Calculated properties

Within DFT-r2SCAN, an O atom (bonded to 1 In and 2 Ga; 3.51 Å from the defect) at an O vacancy holding one H (charge +1; as H on metal; the missing O was bonded to 3 In; nearest metals In at 1.9 Å, In at 2.1 Å, In at 2.1 Å, Zn at 3.2 Å and Zn at 3.4 Å) in low-density non-crystalline InGaZnO4 (mass density 4.75 g/cm³) (remark: such values missed their lab check; a learned potential made the glass) is found to have a quadrupole coupling C_Q of ¹⁷O of 5.26 MHz and a field-gradient asymmetry η of 0.29.
An O atom (neighbours Ga at 1.92 Å (which has 4 O), Ga at 1.93 Å (4 O), In at 2.14 Å (5 O); 2.51 Å from the defect) at an O vacancy (charge +2; the missing O was bonded to 1 In and 3 Ga; nearest metals Ga at 2.2 Å, In at 2.3 Å, Ga at 2.5 Å, Ga at 2.6 Å and Ga at 3.0 Å) in a-In–Ga–Zn–O with cation ratio In:Ga:Zn = 1:3:2 was studied in LAK on r2SCAN geometries (remark: such values missed their lab check; a learned potential made the glass), where its quadrupole coupling C_Q of ¹⁷O equals 5.18 MHz and its field-gradient asymmetry η equals 0.56.
An O atom (bonded to 3 In; 3.95 Å from the defect) at an O vacancy (charge 0; the missing O was bonded to 3 In and 1 Zn; nearest metals In at 1.8 Å, In at 2.0 Å, Zn at 2.1 Å, In at 2.6 Å and Ga at 3.3 Å) in amorphous In-Ga-Zn oxide (In:Ga:Zn = 2:1:1) was studied in HSE06 on r2SCAN geometries (remark: such values missed their lab check; a learned potential made the glass), where its quadrupole coupling C_Q of ¹⁷O equals 4.65 MHz.
Within HSE06 on r2SCAN geometries, an O atom (bonded to 4 In; to 3 In without the defect; 3.60 Å from the defect) at interstitial H (charge +1; as a hydroxyl; nearest metals In at 2.7 Å, In at 2.8 Å, In at 2.8 Å, In at 3.0 Å and In at 3.0 Å) in amorphous ternary oxide containing indium and gallium in a mole ratio of 3 to 1 (remark: such values missed their lab check; a learned potential made the glass; includes a lasting rearrangement of the glass) is found to have a quadrupole coupling C_Q of ¹⁷O of 3.76 MHz.